Computed values

PET-OMat-S (machine-learned potential) run on CaAgP (space group #216) finished: formation energy = -0.50 eV/atom
TM run on TaMoSiC3 (space group #156) finished: formation energy = 0.20 eV/atom
DFT-r2SCAN run on In2GaAl2Sb5 (space group Imm2) finished: formation energy = -0.24 eV/atom
DFT-PBEsol run on Ga4BAs5 (space group R3m) finished: formation energy = -0.13 eV/atom
DFT-PBEsol run on ordered In0.25Ga0.5Al0.25Sb (space group #25) finished: formation energy = -0.10 eV/atom
DFT-HSE06 run on W2RuAg (space group Cmmm) finished: formation energy = 0.51 eV/atom
vdW-DF3-opt2 run on As3PSe6 (space group #6) (remark: doubtful: it includes the strain energy of another functional's geometry) finished: formation energy = -0.08 eV/atom
MACE-MPA-0 (machine-learned potential) run on Hf3VAl2C2 (space group P3m1) finished: formation energy = -0.63 eV/atom